DFT results

Task: estimate the HSE06 result for Sb_{Sn} (8-fold site) in Ni6Cu4Sn3Bi (Cm, #8) (1 in 9).
Answer: density of states N(E) averaged over approximately E_F ± 0.4 eV 0.314 states/eV per atom

Q: What does HSE06 give for Nb6Mo5Mn (Immm, #71)?
A: The density of states N(E) averaged over approximately E_F ± 0.4 eV is 0.562 states/eV per atom.

Q: What does r2SCAN+SOC give for In substituting for Bi in a sheet of Pd5BiSe2 (1 in 4)?
A: The density of states N(E) averaged over approximately E_F ± 0.4 eV is 0.551 states/eV per atom.

Task: estimate the HSE12+SOC result for Lu3In5 (Cmmm).
Answer: density of states N(E) averaged over approximately E_F ± 0.4 eV 0.409 states/eV per atom

Q: What does HSE06 give for Sr2Ag (Pnma, #62)?
A: The density of states N(E) averaged over approximately E_F ± 0.4 eV is 0.672 states/eV per atom.

Q: What does MS-PBEl give for YNi4Ga6 (P-6m2)?
A: The density of states N(E) averaged over approximately E_F ± 0.4 eV is 0.377 states/eV per atom.

Q: What does LDA give for Al substituting for Zn (4-fold site) in Sr3Cu3Zn8 (Immm) (6.25% Al)?
A: The density of states N(E) averaged over approximately E_F ± 0.4 eV is 0.436 states/eV per atom.

Task: estimate the PBEsol result for In_{V} in VRh3 (Pm-3m, #221) (1 in 8).
Answer: density of states N(E) averaged over approximately E_F ± 0.4 eV 0.763 states/eV per atom

Task: estimate the MS-B86bl result for SrCa3Au4 (P4/mmm, #123).
Answer: density of states N(E) averaged over approximately E_F ± 0.4 eV 0.604 states/eV per atom

Task: estimate the mBEEF result for TaNbMoP3 (Amm2, #38).
Answer: density of states N(E) averaged over approximately E_F ± 0.4 eV 0.293 states/eV per atom

Task: estimate the r2SCAN result for neutral Va_{La} (20-fold site) in Mg2La3Al7 (R-3m, #166) (48-atom cell).
Answer: density of states N(E) averaged over approximately E_F ± 0.4 eV 0.378 states/eV per atom

Task: estimate the HSE06 result for As substituting for Sn in Zr5Sn3Si (P63/mcm) (1 in 12).
Answer: density of states N(E) averaged over approximately E_F ± 0.4 eV 0.429 states/eV per atom

Q: What does PBEsol give for neutral Li_{i} in HfWTi2O8 (C2/m, #12) (36-atom cell) (remark: doubtful: it relaxed to a cell whose proportions differ from the given one's by over 8%)?
A: The density of states N(E) averaged over approximately E_F ± 0.4 eV is 0.492 states/eV per atom, the spin polarization around the Fermi energy is 4.79 %, the total magnetization of the cell is 1.125 μ_B and the highest spin moment of any atom is 0.324 μ_B.

Task: estimate the HSE06 result for Pd_{Pt} in Ru2PtCuAl2 (P4/mmm, #123) (1 in 4).
Answer: density of states N(E) averaged over approximately E_F ± 0.4 eV 0.640 states/eV per atom

Q: What does r2SCAN+SOC give for Ir_{Pt} in L12 Pt3In (Pm-3m, #221) (1 in 24)?
A: The density of states N(E) averaged over approximately E_F ± 0.4 eV is 0.673 states/eV per atom.

Q: What does r2SCAN give for Ag_{In} (4-fold site) in MgLa2Zn4In3 (C222, #21) (1 in 9)?
A: The density of states N(E) averaged over approximately E_F ± 0.4 eV is 0.433 states/eV per atom.